First-principles data

Within r2SCAN+rVV10, C15H13Cl2N5Zn (space group C2/c) is found to have a me* along b of 4.5 m0, an effective electron mass at 11° to the [101] direction of 6.8 m0 and an effective electron mass at 20° to the [10−1] direction of 24 m0.
Ag3HfF9 (space group Cc) was studied in r²SCAN, where its me* along b equals 11 m0 and its effective electron mass at 8° to the [101] direction equals 44 m0.
Bi4O4I3Cl (space group Amm2) was studied in r2SCAN+rVV10, where its electron effective mass along a equals 0.25 m0, its me* along b equals 0.25 m0 and its c-axis electron effective mass equals 3.7 m0.
Within r2SCAN+rVV10, C8H12HgN2S2 (space group C2/c) is found to have an effective mass of electrons in the [101] direction of 0.21 m0, a me* along b of 1.0 m0 and an effective electron mass at 6° to the [10−1] direction of 4.9 m0.
Within r2SCAN+rVV10, NaSr2PuTe4 (space group P2/m) is found to have an effective mass of electrons in the [101] direction of 5.5 m0 and a me* along b of 20 m0.
Within r2SCAN+rVV10, Rb2CuBr5 (space group I4mm) is found to have a conduction-band effective mass parallel to the ab plane of 1.6 m0 and a c-axis electron effective mass of 27 m0.
Within r2SCAN+U, MgFe2F6 (space group Pnnm) is found to have a me* along b of 0.95 m0, an electron effective mass along a of 1.1 m0 and a c-axis electron effective mass of 1.2 m0.
KBrO3 (space group R3m) was studied in r²SCAN, where its conduction-band effective mass parallel to the ab plane equals 0.80 m0 and its c-axis electron effective mass equals 0.75 m0.
Fr2PdSe2 (space group Immm) was studied in r2SCAN+rVV10, where its me* along b equals 0.89 m0, its electron effective mass along a equals 0.90 m0 and its c-axis electron effective mass equals 3.1 m0.
ordered Ba0.5Ca0.5Se (space group P4/nmm) was studied in r2SCAN+rVV10, where its conduction-band effective mass parallel to the ab plane equals 0.31 m0 and its c-axis electron effective mass equals 4.5 m0.
BiMg2O2(AsO4) (space group Cmcm) was studied in r²SCAN, where its c-axis electron effective mass equals 0.44 m0, its electron effective mass along a equals 0.89 m0 and its me* along b equals 47 m0.
C8H20AlNO (space group P-1) was studied in r2SCAN+rVV10, where its effective electron mass at 21° to the [1−11] direction equals 0.67 m0, its effective electron mass at 20° to the [10−1] direction equals 1.5 m0 and its effective electron mass at 11° to the [111] direction equals 2.7 m0.